{"formula": "CdHg3Te4", "sg": "P-43m", "case": "neutral Te vacancy, 32-atom cell, from the pure elements", "xc": "PBEsol", "remark": "doubtful", "E_f [eV]": 2.08}
{"formula": "Ta2W2S5Se3", "sg": "Cm", "case": "neutral S-on-Se antisite (site 1 of 3), 24-atom cell, from the pure elements", "xc": "LAK", "remark": "doubtful: it includes the strain energy of another functional's geometry", "E_f [eV]": -0.80}
{"formula": "MoTaSSe₃", "sg": "P3m1", "case": "neutral molybdenum vacancy (V(Mo)), 24-atom supercell, referenced to the pure elements", "xc": "PET-OMAD-S (machine-learned potential)", "remark": "doubtful: it includes the strain energy of another functional's geometry", "E_f [eV]": 5.12}
{"formula": "KCsO", "sg": "F-43m", "case": "neutral antisite potassium on the cesium sublattice (K(Cs)), 48-atom supercell, referenced to the pure elements", "xc": "LDA", "E_f [eV]": -0.19}